We ran vdW-DF3-opt1 on SrRu2Se6 (P-31m) and found that its atomic volume is 22.3 A^3/atom.

We ran HSE03 on Mn5Mo2 (I4/mmm) and found that its magnetic moment per atom is 2.95 μB/atom.

When Cd2Ge2PAs3 (C2) is calculated with SevenNet-l3i5 (machine-learned potential), the lowest optical phonon frequency at Γ (imaginary shown as negative) is 41.33 cm⁻¹.

We ran r2SCAN+rVV10 on MgCd2Cl6 (C2/m) (lattice fixed to that of MgZn2Cl6) and found that its mean NN distance is 2.519 angstrom and its average Cd-site bond length (6 nearest neighbors) is 2.580 angstrom.

When NaSb3O4Br2 (Amm2) is calculated with HSE06, the atomic volume is 18.1 A^3/atom.

We ran r²SCAN on Sn2BiTeSe3 (C2) and found that its enthalpy of formation is -0.31 eV atom⁻¹.

We ran PBEsol+D3 on RbZnInCl6 (P312) and found that its lowest optical phonon frequency at Γ (imaginary shown as negative) is 39.37 cm⁻¹.

We ran r²SCAN on Ta5Sb (P-62m) and found that its enthalpy of formation is 0.19 eV atom⁻¹.

When Sr2Rh2GeSi (P4mm) (-1% biaxial strain in the (001) plane) is calculated with r²SCAN, the strain perpendicular to the (001) plane is 1.252 %.

We ran r²SCAN on Rb2PtF5 (P4/mmm) (remark: doubtful: the k-mesh, or the interpolation on it, may be too coarse) and found that its 589 nm reflectivity is 50.38 %, its index of refraction at 589 nm is 0.188 and its extinction coefficient at 589 nm is 0.323.

We ran SevenNet-l3i5+D3(BJ) (machine-learned potential) on ZrS2O6 (P-3m1) and found that its atomic volume is 15.7 A^3/atom.

We ran r2SCAN-L on Hf2ZrN2 (R3m) (P = 10 GPa) and found that its 589 nm reflectivity is 51.03 %, its index of refraction at 589 nm is 2.821, its extinction coefficient at 589 nm is 2.906, its index of refraction at 193 nm is 2.386 and its extinction coefficient at 193 nm is 1.858.

When ScHfAs (P4/nmm) (lattice fixed to that of ScHfSb) is calculated with HSE06, the density of states within about 0.2 eV of the Fermi energy is 0.576 states/eV per atom.

We ran rVV10 on C4Se6 (P2_1/c) (P = 1 GPa) and found that its maximum first-shell C–neighbour separation r_max is 1.902 angstrom and its volume strain εV is -5.178 %.

When Zr2OF5 (I4/mmm) is calculated with PBEsol, the 589 nm reflectivity is 0.444 %, the index of refraction at 589 nm is 1.083, the extinction coefficient at 589 nm is 0.111, the index of refraction at 193 nm is 1.490 and the extinction coefficient at 193 nm is 0.595.

When Sr3PtAl2InSi2 (Amm2) is calculated with PET-OMAD-S (machine-learned potential), the lowest optical phonon frequency at Γ (imaginary shown as negative) is 85.05 cm⁻¹.